DFT results

Ga2V2S5 [R3m], start: r²SCAN / spin-polarised G₀W₀@r2SCAN (with r2SCAN+U's spin-orbit coupling added) / E_g (r²SCAN+G₀W₀+SOC): 0.91 eV / CBM exchange splitting Δ_ex (G₀W₀/r²SCAN + SOC): 0.00 eV / spin-orbit-corrected offset of the lowest empty d level above E_C in single-shot GW starting from r2SCAN: 1.25 eV
Ca₄NiO₅ [No. 164] / r2SCAN+U / max. atomic moment: 1.70 Bohr magnetons / magnetization: 0.00 T / energy gain of the FM state over the most stable alternative spin configuration: -66 meV per magnetic atom
AgAu(OH)₂ [No. 29] / r2SCAN+rVV10 / calculated density: 8.09 g/cm3 / signed distance to the hull of all other phases (positive above): 86 meV per atom / atomisation energy per atom: 3.43 eV/atom
Mo₄RuB₄ [No. 12] / r²SCAN / E_f: -0.44 eV/atom
Ga2O3 [C2/m], (51-3) surface / r²SCAN (remark: perhaps lowered by a distortion) / surface energy: 0.59 J m-2
GaSiSb [No. 44] / r2SCAN+rVV10 / E_f: -0.05 eV/atom
RhPdZn₂ [No. 123] / r²SCAN / V/N: 13.5 A^3/atom
BiGaO₃ [No. 8], (010)-oriented surface / r²SCAN (remark: perhaps lowered by a distortion) / surface energy: 0.78 J m-2